Computed values

crystal & case & functional & remark & IR band intensity per simulation cell (electric field along the surface normal) [km/mol] \\
\hline
hydroxylated (101) face of α-cristobalite SiO₂ with 4.9 OH nm⁻² present as single silanols & band of the O-H stretch of hydrogen-bonded OH bonded to Hf and Si (one mode per cell) at the reacting site after the step O-Hf(C5H5)(OH)2* + H2O → O-Hf(OH)3* + CpH (earlier: HfCp(NMe2)3 binds at O-H and loses NMe2 as HNMe2, then H2O replaces the grafted group's NMe2 with OH, releasing HNMe2 (twice)), 1.6 nm² cell & DFT (PBEsol) & not checked against measurements; the product may have lower forms & 230 \\